Simulation summary

Within r2SCAN molecular dynamics, the recoil ejection of ZnF from the surface of F-modified a-InGaZnO4 (O → 2 F, 7.7 per nm²), initially bare (kick along the outward normal to the group ZnF as a whole with ligands that it shared with its neighbours, which has 1 Zn-O, 3 Zn-F and 1 F-Ga bonds to the surface and whose Zn lies 1.01 Å below the highest atom, 1.16 nm² cell at 0 K, one trajectory after a recoil of 7.113 eV, the departing fragment being the kicked atoms with any ligands that hung on them, less any that have broken away) (remark: may be off, as the trajectory didn't conserve energy well; a learned potential made the glass) is found to have a local magnetic moment of the ejected fragment (atomic spheres) at 147.83 fs of 0.00 Bohr magnetons, a local magnetic moment of the ejected fragment (atomic spheres) at 188.89 fs of 0.00 Bohr magnetons and a local magnetic moment of the ejected fragment (atomic spheres) at 227.89 fs of 0.00 Bohr magnetons.
The recoil ejection of SiF3 from the surface of Si0.5Ge0.5(100)-(2×1), with one H on each dimer atom, then modified (added HF: 4.9 per nm²) (kick along the outward normal to the group SiF3 as a whole, which has 1 Si-Ge bond to the surface and whose Si lies 1.44 Å below the highest atom, 1.22 nm² cell at 0 K, one trajectory after a recoil of 4.797 eV, the departing fragment being the kicked atoms with any ligands that hung on them, less any that have broken away) was studied in r2SCAN molecular dynamics (remark: may be off, as the trajectory didn't conserve energy well), where its local magnetic moment of the ejected fragment (atomic spheres) at 170.8 fs equals 0.00 Bohr magnetons and its local magnetic moment of the ejected fragment (atomic spheres) at 227.8 fs equals 0.00 Bohr magnetons.
Within r2SCAN molecular dynamics, the recoil ejection of AlF2 from the surface of rearranged form of amorphous Al2O3 with OH, then modified (added HF: 1.8 per nm²) (kick along the outward normal to the group AlF2 as a whole, which has 2 Al-O bonds to the surface and whose Al lies 1.68 Å below the highest atom, 1.11 nm² cell at 0 K, one trajectory after a recoil of 18.77 eV, the departing fragment being the kicked atoms with any ligands that hung on them, less any that have broken away) (remark: may be off, as the trajectory didn't conserve energy well; a learned potential made the glass) is found to have a local magnetic moment of the ejected fragment (atomic spheres) at 62.96 fs of 0.00 Bohr magnetons, a local magnetic moment of the ejected fragment (atomic spheres) at 76.46 fs of 0.00 Bohr magnetons, a local magnetic moment of the ejected fragment (atomic spheres) at 94.43 fs of 0.05 Bohr magnetons, a local magnetic moment of the ejected fragment (atomic spheres) at 141.91 fs of 0.00 Bohr magnetons and a local magnetic moment of the ejected fragment (atomic spheres) at 256.81 fs of 0.00 Bohr magnetons.
Within r2SCAN molecular dynamics, the recoil ejection of Si(OH) from the surface of a-SiO2 with 1.4 free OH/nm² (outward normal recoil of the entire Si(OH) group, E = 20.29 eV (3 Si-O bonds to the substrate, Si depth 1.05 Å from the topmost atom), 1.45 nm² lateral cell, 0 K, 1 trajectory, ejected fragment = kicked atoms + ligands carried along − any that split off) (remark: a learned potential made the glass) is found to have a local magnetic moment of the ejected fragment (atomic spheres) at 90.88 fs of 0.01 Bohr magnetons and a local magnetic moment of the ejected fragment (atomic spheres) at 126.61 fs of 0.03 Bohr magnetons.
The recoil ejection of MoCl from the surface of single-layer MoS2 in which S has been replaced by Cl at a density of 2.9 per square nanometre (single trajectory, E_recoil = 14.76 eV, MoCl with its bridging ligands kicked collectively along the outward normal, 4 Mo–S + 1 Mo–Cl + 2 Cl–Mo bonds to the surface, Mo depth 1.90 Å below the top atom, cell area 1.40 nm², 0 K, leaving fragment = kicked atoms + ligands still attached − any lost) was studied in r2SCAN molecular dynamics, where its local magnetic moment of the ejected fragment (atomic spheres) at 125.67 fs equals 3.48 Bohr magnetons, its local magnetic moment of the ejected fragment (atomic spheres) at 151.87 fs equals 3.74 Bohr magnetons, its local magnetic moment of the ejected fragment (atomic spheres) at 183.35 fs equals 3.65 Bohr magnetons, its local magnetic moment of the ejected fragment (atomic spheres) at 230.36 fs equals 3.41 Bohr magnetons, its local magnetic moment of the ejected fragment (atomic spheres) at 287.92 fs equals 2.88 Bohr magnetons and its local magnetic moment of the ejected fragment (atomic spheres) at 351.61 fs equals 2.78 Bohr magnetons.
The recoil ejection of Hf from the surface of F-modified a-HfO2 (O → 2 F, 0.8 per nm²), initially bare (kick along the outward normal to the Hf atom, which has 5 Hf-O and 1 Hf-F bonds to the surface and lies 1.08 Å below the highest atom, 1.19 nm² cell at 0 K, one trajectory after a recoil of 19.77 eV, the departing fragment being the kicked atoms with any ligands that hung on them, less any that have broken away) was studied in r2SCAN molecular dynamics (remark: a learned potential made the glass), where its local magnetic moment of the ejected fragment (atomic spheres) at 12.97 fs equals 0.00 Bohr magnetons, its local magnetic moment of the ejected fragment (atomic spheres) at 23.71 fs equals 0.00 Bohr magnetons, its local magnetic moment of the ejected fragment (atomic spheres) at 37.94 fs equals 0.00 Bohr magnetons, its local magnetic moment of the ejected fragment (atomic spheres) at 51.05 fs equals 0.00 Bohr magnetons, its local magnetic moment of the ejected fragment (atomic spheres) at 67.38 fs equals 0.00 Bohr magnetons and its local magnetic moment of the ejected fragment (atomic spheres) at 84.94 fs equals 0.00 Bohr magnetons.
Within r2SCAN molecular dynamics, the recoil ejection of Al from the surface of initially bare Al(110), then modified (added Br: 6.7 per nm²) (kick along the outward normal to the Al atom, which has 7 Al-Al and 2 Al-Br bonds to the surface and lies 2.24 Å below the highest atom, 0.90 nm² cell at 0 K, one trajectory after a recoil of 9.541 eV, the departing fragment being the kicked atoms with any ligands that hung on them, less any that have broken away) is found to have a local magnetic moment of the ejected fragment (atomic spheres) at 6.6 fs of 0.00 Bohr magnetons, a local magnetic moment of the ejected fragment (atomic spheres) at 13.85 fs of 0.00 Bohr magnetons, a local magnetic moment of the ejected fragment (atomic spheres) at 21.97 fs of 0.00 Bohr magnetons, a local magnetic moment of the ejected fragment (atomic spheres) at 44 fs of 0.14 Bohr magnetons, a local magnetic moment of the ejected fragment (atomic spheres) at 149.56 fs of 0.00 Bohr magnetons and a local magnetic moment of the ejected fragment (atomic spheres) at 211.89 fs of 0.00 Bohr magnetons.